Simulation summary

PtSe<sub>2</sub>, two-dimensional crystal, -0.75% biaxial strain in its plane; GFN1-xTB (tight binding); lowest ω<sub>opt</sub>(Γ) (< 0 if imaginary) 145.0 cm-1
NbTi<sub>3</sub>Ge<sub>4</sub>Si<sub>4</sub> (C2); PET-OMat-S (machine-learned potential); lowest ω<sub>opt</sub>(Γ) (< 0 if imaginary) 98.04 cm-1
MoSTe (R3m); r2SCAN+D3(BJ); lowest ω<sub>opt</sub>(Γ) (< 0 if imaginary) 165.1 cm-1
TaMoW2 (F-43m); PBEsol; lowest ω<sub>opt</sub>(Γ) (< 0 if imaginary) 172.2 cm-1
Ga<sub>5</sub>ScN<sub>6</sub> (R3); MACE-MPA-0+D3(BJ) (machine-learned potential); lowest ω<sub>opt</sub>(Γ) (< 0 if imaginary) 133.1 cm-1
WZ GaAs; r²SCAN; lowest ω<sub>opt</sub>(Γ) (< 0 if imaginary) 60.34 cm-1
Na2PtO2 (Immm), +2.4% biaxial strain in the (001) plane; PBE; lowest ω<sub>opt</sub>(Γ) (< 0 if imaginary) 122.3 cm-1
Ga<sub>2</sub>AlSbAs<sub>2</sub> (P3m1), -1% uniaxial strain along [11-20]; PET-OMat-S+D3(BJ) (machine-learned potential); lowest ω<sub>opt</sub>(Γ) (< 0 if imaginary) 45.62 cm-1
ReSSe (R3m); rev-vdW-DF2; lowest ω<sub>opt</sub>(Γ) (< 0 if imaginary) 155.3 cm-1
Ca<sub>3</sub>BiVO<sub>7</sub> (I4mm); PET-OMat-S (machine-learned potential); lowest ω<sub>opt</sub>(Γ) (< 0 if imaginary) -145.2 cm-1
SrCaO<sub>2</sub> (R-3m), at 4 GPa; PBE; lowest ω<sub>opt</sub>(Γ) (< 0 if imaginary) 140.9 cm-1
KScPb2O6 (Amm2); SevenNet-l3i5 (machine-learned potential); lowest ω<sub>opt</sub>(Γ) (< 0 if imaginary) -66.91 cm-1
w-BN (P6<sub>3</sub>mc), +1.5% biaxial strain in the (0001) plane; PET-OMAD-S (machine-learned potential); lowest ω<sub>opt</sub>(Γ) (< 0 if imaginary) 435.1 cm-1
ScLaO<sub>3</sub> (C2/c); MACE-MPA-0 (machine-learned potential); lowest ω<sub>opt</sub>(Γ) (< 0 if imaginary) 45.76 cm-1
Ba<sub>2</sub>SrTi<sub>3</sub>O<sub>9</sub> (Pmm2), +2% uniaxial strain along [010]; rigid-ion Morse (force field) (remark: doubtful); lowest ω<sub>opt</sub>(Γ) (< 0 if imaginary) 100.1 cm-1
Mg3ZnSe4 (P3m1); MACE-MPA-0+D3(BJ) (machine-learned potential); lowest ω<sub>opt</sub>(Γ) (< 0 if imaginary) 38.12 cm-1
TaVC<sub>2</sub> (P4/mmm); PBEsol; lowest ω<sub>opt</sub>(Γ) (< 0 if imaginary) 203.8 cm-1
WMo<sub>2</sub> (P-3m1); r²SCAN; lowest ω<sub>opt</sub>(Γ) (< 0 if imaginary) 182.3 cm-1
Mg2SnS3 (Immm); r²SCAN; lowest ω<sub>opt</sub>(Γ) (< 0 if imaginary) 67.33 cm-1; average ε<sub>∞</sub> 9.426; long-wavelength index of refraction (isotropic average) 3.070
Ti<sub>2</sub>CdPb (Pmmm), -1.5% biaxial strain in the (001) plane; PET-OMAD-S (machine-learned potential); lowest ω<sub>opt</sub>(Γ) (< 0 if imaginary) 76.71 cm-1
NbWCN (Pmm2), -4.5% biaxial strain in the (010) plane, other dimensions held; r²SCAN; lowest ω<sub>opt</sub>(Γ) (< 0 if imaginary) 224.4 cm-1
PbSrNF (R3m); SevenNet-0 (machine-learned potential) (remark: doubtful: it relaxed to a cell whose proportions differ from the given one's by over 8%); lowest ω<sub>opt</sub>(Γ) (< 0 if imaginary) 53.54 cm-1
Sn<sub>4</sub>S<sub>5</sub>Se<sub>3</sub> (R3m); MACE-MPA-0 (machine-learned potential); lowest ω<sub>opt</sub>(Γ) (< 0 if imaginary) 53.47 cm-1
ZnO (F-43m), -1% biaxial strain in the (111) plane; PET-MAD-S 1.6 (machine-learned potential); lowest ω<sub>opt</sub>(Γ) (< 0 if imaginary) 397.5 cm-1
SiO2 (Fd-3m), +1.2% uniaxial strain along [111]; Vashishta (force field); lowest ω<sub>opt</sub>(Γ) (< 0 if imaginary) -151.2 cm-1
TiSiO4 (P2), +3% uniaxial strain along [001], other dimensions held; rigid-ion Morse (force field); lowest ω<sub>opt</sub>(Γ) (< 0 if imaginary) 32.94 cm-1
tetragonal perovskite BaTiO<sub>3</sub>, +3% biaxial strain in the (100) plane; rigid-ion Morse (force field) (remark: doubtful); lowest ω<sub>opt</sub>(Γ) (< 0 if imaginary) 181.9 cm-1
Mg<sub>2</sub>STe (P3m1); MACE-MPA-0+D3(BJ) (machine-learned potential); lowest ω<sub>opt</sub>(Γ) (< 0 if imaginary) 59.81 cm-1
Cu2O (Pn-3m); PBE; lowest ω<sub>opt</sub>(Γ) (< 0 if imaginary) 62.59 cm-1
Ag<sub>2</sub>MnSnS<sub>4</sub> (I-42m); MACE-MPA-0 (machine-learned potential); lowest ω<sub>opt</sub>(Γ) (< 0 if imaginary) 49.59 cm-1
delta-WN (P-6m2), +2% biaxial strain in the (0001) plane; LDA; lowest ω<sub>opt</sub>(Γ) (< 0 if imaginary) 472.7 cm-1
AgInAsI (R3m); SevenNet-l3i5 (machine-learned potential); lowest ω<sub>opt</sub>(Γ) (< 0 if imaginary) 24.15 cm-1